Simulation summary

(La, F)-codoped Hf0.5Zr0.5O2 in the antipolar Pbca structure (12.5% cation and 6.25% anion substitution, respectively), relaxed lattice parameters and positions (zero stress), one Hf14Zr14La4O60F4 SQS, no configurational averaging by DFT (LDA) (remark: not checked against measurements) => energy relative to the polar Pca21 phase -5.5 meV per formula unit
antipolar o-ZrO2 (Pbca) with Ti substituted at 12.5% of the cation sites, relaxed lattice parameters and positions (zero stress), one Zr28Ti4O64 SQS, no configurational averaging by DFT (LDA) (remark: not checked against measurements) => energy relative to the polar Pca21 phase -9.7 meV per formula unit